Simulation summary

HSE06 gives barium zinc oxide [R3̄m] a calculated minimum direct band gap of 4.59 eV and a calculated E_gap with SO coupling of 3.86 eV.
HSE06 gives Ag₃(AsO₄)₂ [P2₁/c] a calculated minimum direct band gap of 1.82 eV.
HSE06 gives gadolinium oxycarbodiimide [P3̄m1] a calculated minimum direct band gap of 5.11 eV.
r2SCAN+rVV10 gives C₁₀H₈ClN₃O₂ [P1̄] a calculated minimum direct band gap of 1.99 eV.